When the band of the C-H stretch of CH3 bonded to N (the 3rd highest in wavenumber of 3 such; one mode per cell) at the reacting site before the step NMe2* + H* → HNMe2 (earlier: HNMe2 dissociates at a bond to H) on clean Ir(111) surface (A_cell = 1.0 nm²) is calculated with r²SCAN+rVV10, the bond length averaged over the stretching bonds is 1.106 angstrom and the longitudinal Cartesian force constant between the bonded atoms is 25.3 eV/Å².